Simulation summary

compound	symmetry	system	theory	remark	result
monoclinic HfO2	P2_1/c, No. 14	lutetium atom occupying a hafnium lattice site complexed with an oxygen vacancy, charge 0, spin 1/2, on the O site with 3 Hf at a mean 2.08 Å, about C1 symmetry, nucleus: O with 3 Hf at 2.04 to 2.17 Å, 3.73 Å from the atom with the most spin	r²SCAN on HSE06 geometries	in a test radical the isotropic part was over 25% off the all-electron value	¹⁷O Fermi contact term -10.2 MHz; electron–nuclear dipolar coupling constant T for ¹⁷O (A∥ = A_iso + 2T) -1.94 MHz
sapphire (Al2O3)	-	carbon atom occupying an oxygen lattice site complexed with a chlorine atom occupying an oxygen lattice site, charge 0, spin 1/2, about C1 symmetry, nucleus: O with 4 Al at 1.86 to 1.96 Å, 2.69 Å from the atom with the most spin	DD-PBE0 on HSE06 geometries	-	¹⁷O Fermi contact term -32.7 MHz; electron–nuclear dipolar coupling constant T for ¹⁷O (A∥ = A_iso + 2T) -5.59 MHz; ¹⁷O NQCC 2.26 MHz; spin density integrated over the atom's Voronoi cell 0.039 electrons
m-ZrO2	-	germanium atom occupying a zirconium lattice site complexed with a magnesium atom occupying a zirconium lattice site, charge -1, spin 1/2, about C1 symmetry, nucleus: O with 1 Ge at 1.85 Å and 1 Zr at 2.16 Å, with the most spin	r²SCAN on HSE06 geometries	this charge is never the stable one; in a test radical the isotropic part was over 25% off the all-electron value	¹⁷O Fermi contact term -84.1 MHz; electron–nuclear dipolar coupling constant T for ¹⁷O (A∥ = A_iso + 2T) -89.7 MHz
tetragonal HfSiO4	I4_1/amd, No. 141	iron atom occupying a hafnium lattice site, charge 0, spin 3, about C1 symmetry, nucleus: O with 1 Si at 1.63 Å, 1 Fe at 2.11 Å and 1 Hf at 2.26 Å, 2.11 Å from the atom with the most spin	r²SCAN on HSE06 geometries	the ground state is unsure; in a test radical the isotropic part was over 25% off the all-electron value	¹⁷O Fermi contact term -13.9 MHz; electron–nuclear dipolar coupling constant T for ¹⁷O (A∥ = A_iso + 2T) -1.52 MHz
beta-Ga2O3	-	rhodium atom occupying a gallium lattice site, charge +1, spin 1/2, on the Ga site with 6 O at a mean 2.00 Å, about Cs symmetry, nucleus: O with 2 Ga at 1.86 to 1.98 Å and 1 Rh at 1.97 Å, 1.97 Å from the atom with the most spin, mean of 2 alike	HSE06	-	¹⁷O Fermi contact term -5.99 MHz; electron–nuclear dipolar coupling constant T for ¹⁷O (A∥ = A_iso + 2T) -8.26 MHz; ¹⁷O NQCC 6.04 MHz; η_EFG 0.77; spin density integrated over the atom's Voronoi cell 0.038 electrons; atomic s spin population ρs (PAW sphere) 0.001 electrons
monoclinic InGaZnO4	P2/m, No. 10	rhodium atom occupying a gallium lattice site, Ga and Zn ordered in rows, charge -1, spin 1/2, about Cs symmetry, nucleus: O with 1 Ga at 1.81 Å, 2 Zn at 1.95 to 2.19 Å and 1 Rh at 2.09 Å, 2.09 Å from the atom with the most spin, mean of 2 alike	PBEsol on HSE06 geometries	-	¹⁷O Fermi contact term -0.38 MHz; electron–nuclear dipolar coupling constant T for ¹⁷O (A∥ = A_iso + 2T) -5.56 MHz; ¹⁷O NQCC 4.21 MHz; spin density integrated over the atom's Voronoi cell 0.040 electrons
ordered Hf0.5Zr0.5O2	Pc, No. 7	aluminum atom occupying a zirconium lattice site complexed with a titanium atom occupying a hafnium lattice site, polar orthorhombic phase, Hf and Zr in alternate (001) planes, charge 0, spin 1/2, about C1 symmetry, nucleus: O with 1 Al at 1.97 Å, 1 Hf at 2.31 Å and 1 Zr at 2.46 Å, with the most spin	PBEsol on HSE06 geometries	a lower, rearranged state exists	¹⁷O Fermi contact term -27.4 MHz; electron–nuclear dipolar coupling constant T for ¹⁷O (A∥ = A_iso + 2T) -93.8 MHz; ¹⁷O NQCC -9.16 MHz; spin density integrated over the atom's Voronoi cell 0.632 electrons
periclase (MgO)	-	gallium atom occupying a magnesium lattice site complexed with a lithium atom occupying a magnesium lattice site, charge -1, spin 1/2, about C2v symmetry, nucleus: O with 5 Mg at 2.05 to 2.12 Å and 1 Ga at 2.18 Å, 2.18 Å from the atom with the most spin, mean of 2 alike	DD-PBE0 on HSE06 geometries	this charge is never the stable one	¹⁷O Fermi contact term -124 MHz; electron–nuclear dipolar coupling constant T for ¹⁷O (A∥ = A_iso + 2T) -11.1 MHz; ¹⁷O NQCC -1.01 MHz; spin density integrated over the atom's Voronoi cell 0.077 electrons
rutile TiO2	P4_2/mnm, No. 136	rhenium atom occupying a titanium lattice site, charge 0, spin 3/2, about D2h symmetry, nucleus: O with 3 Ti at 1.92 to 2.00 Å, 4.62 Å from the atom with the most spin, mean of 4 alike	PBEsol on HSE06 geometries	-	¹⁷O Fermi contact term -0.13 MHz; electron–nuclear dipolar coupling constant T for ¹⁷O (A∥ = A_iso + 2T) -0.18 MHz; spin density integrated over the atom's Voronoi cell 0.003 electrons
cubic Y2O3	Ia-3	Al on Y's site next to N on O's site, charge +2, spin 1/2, on the Y site with 6 O at a mean 2.28 Å, about C1 symmetry, nucleus: O with 1 Al at 1.81 Å and 3 Y at 2.30 to 2.45 Å, 2.73 Å from the atom with the most spin	HSE06	-	¹⁷O Fermi contact term -3.99 MHz; electron–nuclear dipolar coupling constant T for ¹⁷O (A∥ = A_iso + 2T) -2.31 MHz; ¹⁷O NQCC -1.95 MHz; η_EFG 0.25; spin density integrated over the atom's Voronoi cell 0.013 electrons; atomic s spin population ρs (PAW sphere) 0.001 electrons
quartz (SiO2)	P3_221, No. 154	hafnium atom occupying a silicon lattice site complexed with a sulfur atom occupying an oxygen lattice site, charge -1, spin 1/2, about C1 symmetry, nucleus: O with 2 Si at 1.61 to 1.62 Å, 3.39 Å from the atom with the most spin	PBEsol on HSE06 geometries	this charge is never the stable one	¹⁷O Fermi contact term -16.7 MHz; electron–nuclear dipolar coupling constant T for ¹⁷O (A∥ = A_iso + 2T) -0.83 MHz; ¹⁷O NQCC -5.11 MHz; spin density integrated over the atom's Voronoi cell 0.030 electrons
argutite (GeO2)	-	zinc atom occupying a germanium lattice site, charge 0, spin 1, about Cs symmetry, nucleus: O with 3 Ge at 1.89 to 1.90 Å, 2.63 Å from the atom with the most spin, mean of 2 alike	DD-PBE0 on HSE06 geometries	-	¹⁷O Fermi contact term -1.94 MHz; electron–nuclear dipolar coupling constant T for ¹⁷O (A∥ = A_iso + 2T) -2.84 MHz; ¹⁷O NQCC 7.61 MHz; spin density integrated over the atom's Voronoi cell 0.030 electrons